Simulation summary

Within MACE-MPA-0 (machine-learned potential), 15R-SiC (R3m) (remark: without LO-TO splitting) is found to have a highest Γ-point phonon frequency of 863 cm^-1. Measurements on it find a highest zone-centre phonon of 965 cm⁻¹ (15R, Raman). Within HISS, VCr3SeS5 (P1, triclinic) (remark: not the ground state) is found to have a calculated energy gap of 1.61 eV.